HSE06+D3 gives HfO2 in P63/mmc a magnetic moment of 0.0 μB per atom.

r²SCAN predicts that AcZrO2N in Pnma has an average volume per atom of 15 Å3/atom.

r²SCAN predicts that the (131) surface of Y3FeO6 in Cmc21 (remark: may be polar) has a specific surface energy of 1.3 J/m².

HSE gives the barium copper selenide BaCu4Se3 in Cmcm, #63 a calculated band-gap energy of 0.7 eV.